Simulation summary

[r2SCAN+U] BaCr₂La₂O₉Ti (space group Cmmm): ρ = 6.54 g cm⁻³, formation energy with respect to competing phases = 19 meV/atom
[DFT-r2SCAN] InIrS₃ (space group Fddd), no spin: ρ = 6.63 g cm⁻³, cohesive energy of the solid = 4.26 eV/atom
[DFT-PBE] B₂F₂O₃Pb (space group P31m): magnetization M = 0.00 Bohr magnetons per atom
[r2SCAN+U] ordered Ba₂CrW₀.₅Mo₀.₅O₆ (space group R3̄m): volume = 13.0 Å³/atom